1. pyridine adsorbed on Ge(100)-(2×1), with one H on each dimer atom, intact molecule, surface coverage 0.78 nm^-2: r2SCAN+rVV10 shortest nonbonded distance from adsorbate N to surface Ge 3.55 Å